Calculated properties

We ran Boltzmann transport with scattering in proportion to the density of states (r²SCAN's bands fitted to HSE06's, with spin-orbit coupling) on pyrite-type nickel diarsenide in Pa-3, #205 (temperature: 600, bands: hse06, doping: 21) and found that its Seebeck coefficient with 10²¹ electrons per cm³ at 600 K, with scattering in proportion to the density of states is -11 μV/K and its Seebeck coefficient with 10²¹ holes per cm³ at 600 K, with scattering in proportion to the density of states is 39 μV/K.
We ran Boltzmann transport with scattering in proportion to the density of states (r²SCAN's bands fitted to HSE06's, with spin-orbit coupling) on P4Se3 in P21/m and found that its Seebeck coefficient with 10²¹ electrons per cm³ at 600 K, with scattering in proportion to the density of states is -59 μV/K and its Seebeck coefficient with 10²¹ holes per cm³ at 600 K, with scattering in proportion to the density of states is 110 μV/K.
We ran Boltzmann transport with scattering in proportion to the density of states (r²SCAN's bands fitted to HSE06's, with spin-orbit coupling) on pyrite-type MgTe2 in Pa-3 (temperature: 600, bands: hse06, doping: 21) and found that its Seebeck coefficient with 10²¹ electrons per cm³ at 600 K, with scattering in proportion to the density of states is -18 μV/K and its Seebeck coefficient with 10²¹ holes per cm³ at 600 K, with scattering in proportion to the density of states is 65 μV/K.
When IOCl in R-3 is calculated with Boltzmann transport with scattering in proportion to the density of states (r²SCAN's bands fitted to HSE06's, with spin-orbit coupling), the Seebeck coefficient with 10²¹ electrons per cm³ at 600 K, with scattering in proportion to the density of states is -31 μV/K and the Seebeck coefficient with 10²¹ holes per cm³ at 600 K, with scattering in proportion to the density of states is 92 μV/K.
We ran Boltzmann transport with scattering in proportion to the density of states (r²SCAN's bands fitted to HSE06's, with spin-orbit coupling) on ScCuSe2 in P3m1, #156 (temperature: 600, bands: hse06, doping: 21) and found that its Seebeck coefficient with 10²¹ electrons per cm³ at 600 K, with scattering in proportion to the density of states is -72 μV/K and its Seebeck coefficient with 10²¹ holes per cm³ at 600 K, with scattering in proportion to the density of states is 34 μV/K.
We ran Boltzmann transport with scattering in proportion to the density of states (r²SCAN's bands fitted to HSE06's, with spin-orbit coupling) on LiGeTe2 in P-1 (temperature: 600, bands: hse06, doping: 21) and found that its Seebeck coefficient with 10²¹ electrons per cm³ at 600 K, with scattering in proportion to the density of states is 24 μV/K and its Seebeck coefficient with 10²¹ holes per cm³ at 600 K, with scattering in proportion to the density of states is 26 μV/K.
When realgar (As4S4) in P21/c is calculated with Boltzmann transport with scattering in proportion to the density of states (r²SCAN's bands fitted to HSE06's, with spin-orbit coupling), the Seebeck coefficient with 10²¹ electrons per cm³ at 600 K, with scattering in proportion to the density of states is -39 μV/K and the Seebeck coefficient with 10²¹ holes per cm³ at 600 K, with scattering in proportion to the density of states is 81 μV/K.
When CoPTe in P213, #198 (temperature: 600, bands: hse06, doping: 21) is calculated with Boltzmann transport with scattering in proportion to the density of states (r²SCAN's bands fitted to HSE06's, with spin-orbit coupling), the Seebeck coefficient with 10²¹ electrons per cm³ at 600 K, with scattering in proportion to the density of states is -129 μV/K and the Seebeck coefficient with 10²¹ holes per cm³ at 600 K, with scattering in proportion to the density of states is 44 μV/K.
When CaTe2 in Pa-3, #205 (temperature: 600, bands: hse06, doping: 21) is calculated with Boltzmann transport with scattering in proportion to the density of states (r²SCAN's bands fitted to HSE06's, with spin-orbit coupling), the Seebeck coefficient with 10²¹ electrons per cm³ at 600 K, with scattering in proportion to the density of states is -184 μV/K and the Seebeck coefficient with 10²¹ holes per cm³ at 600 K, with scattering in proportion to the density of states is 178 μV/K.
We ran Boltzmann transport with scattering in proportion to the density of states (r²SCAN's bands fitted to HSE06's, with spin-orbit coupling) on ZrFeTe in F-43m, #216 (temperature: 600, bands: hse06, doping: 21) and found that its Seebeck coefficient with 10²¹ electrons per cm³ at 600 K, with scattering in proportion to the density of states is -129 μV/K and its Seebeck coefficient with 10²¹ holes per cm³ at 600 K, with scattering in proportion to the density of states is 119 μV/K.
When CeBaAs2 in R-3m, #166 (temperature: 600, bands: hse06, doping: 21) is calculated with Boltzmann transport with scattering in proportion to the density of states (r²SCAN's bands fitted to HSE06's, with spin-orbit coupling), the Seebeck coefficient with 10²¹ electrons per cm³ at 600 K, with scattering in proportion to the density of states is -156 μV/K and the Seebeck coefficient with 10²¹ holes per cm³ at 600 K, with scattering in proportion to the density of states is 21 μV/K.
When titanium disulphide in Cmce, #64 (temperature: 600, bands: hse06, doping: 21) is calculated with Boltzmann transport with scattering in proportion to the density of states (r²SCAN's bands fitted to HSE06's, with spin-orbit coupling), the Seebeck coefficient with 10²¹ electrons per cm³ at 600 K, with scattering in proportion to the density of states is -88 μV/K and the Seebeck coefficient with 10²¹ holes per cm³ at 600 K, with scattering in proportion to the density of states is 3 μV/K.